Calculated properties

1. SnZrHf2Si4O16 in P-4m2: PBE0 (remark: doubtful: it includes the strain energy of another functional's geometry) energy relative to the composition-weighted average of HfSnSi2O8 and HfZrSi2O8 in their I-4m2 forms 0.283 meV/atom